When K2MnOF4 in No. 123 is calculated with r2SCAN+U, the density is 2.98 g/cm^3 and the decomposition energy (negative if stable) is 17 meV atom⁻¹. We ran r2SCAN meta-GGA on layered antiperovskite Li7O2Br3 and found that its density is 3.18 g/cm^3, its decomposition energy (negative if stable) is 23 meV atom⁻¹ and its atomisation energy per atom is 3.57 eV atom⁻¹. We ran DFT (PBE) on 2H-YCuO2 and found that its density is 4.90 g/cm^3, its decomposition energy (negative if stable) is -2 meV atom⁻¹ and its atomisation energy per atom is 5.87 eV atom⁻¹. We ran BEEF-vdW on Y2ZnGe in No. 11 and found that its density is 5.53 g/cm^3 and its DOS at EF is 1.10 per eV per atom.